Simulation summary

## Ba3Al2 in Cmmm
r2SCAN meta-GGA results
current spin polarisation P: -21 %

## Zr2FeIr in P4/mmm
r2SCAN with spin–orbit coupling results
orbital contribution to the Zr magnetic moment with spins oriented along the c axis: -0.011 Bohr magnetons
orbital contribution to the Fe magnetic moment with spins oriented along the c axis: 0.036 Bohr magnetons
orbital contribution to the Ir magnetic moment with spins oriented along the c axis: 0.031 Bohr magnetons
orbital contribution to the Zr magnetic moment with spins oriented along the a axis: -0.019 Bohr magnetons
orbital contribution to the Fe magnetic moment with spins oriented along the a axis: 0.027 Bohr magnetons
orbital contribution to the Ir magnetic moment with spins oriented along the a axis: 0.037 Bohr magnetons

## orthorhombic CaNb₂O₄(010) grown on trigonal GeO₂(101̄0)
r2SCAN+rVV10 with HSE06 band edges results
valence band offset Ev(CaNb₂O₄) − Ev(GeO₂): 5.10 eV
conduction band offset Ec(CaNb₂O₄) − Ec(GeO₂): 1.76 eV

## amorphous Cu75Ni13Zr12
r2SCAN meta-GGA results
remark: a learned potential made the glass; the density missed its lab check
tensile modulus: 85.943 GPa
mean coordination by solid-angle shells: 12.147
mean bond length by solid-angle shells: 2.614 Å

## Y8CuGa2 in C2/m
r2SCAN meta-GGA results
net spin moment: 0.00 μB per atom

## monoclinic Rb₆I₅ in C2/m, No. 12
r2SCAN+rVV10 results
Rb 4p orbital occupancy per atom: 6.0
centroid of the occupied Rb 4p PDOS (E_VBM = 0): -13.13 eV
I 5p orbital occupancy per atom: 5.8
centroid of the occupied I 5p PDOS (E_VBM = 0): -4.15 eV

## rhombohedral PdMgBa₂ in R3m, No. 160
r2SCAN+rVV10 results
barium 5d density of states at the Fermi energy per eV per barium atom: 0.55
palladium 4d density of states at the Fermi energy per eV per palladium atom: 0.071

## tetragonal AlGaPt₂Ca in I4̄m2, No. 119
r2SCAN meta-GGA results
electric field gradient (EFG) Vzz at platinum nuclei: -17.6 ×10²¹ V/m²
(Vxx − Vyy)/Vzz at the Pt site: 0.08